DFT results

Ir(111) slab with a p(2×2) array of O adatoms in threefold fcc positions (¼ monolayer), surface O atom (bonded to Ir, and to P of the adsorbate; 0.9 Å above the adsorbate-free surface's top heavy atom) beside reacted PCl3 (split into Cl2P (on Ir and O) and Cl (on Ir)), coverage 0.98 per nm² | r2SCAN+rVV10 (remark: other products may be lower) | O-Ir bond distance: 2.16 angstrom | O–P bond length to the adsorbate: 1.53 angstrom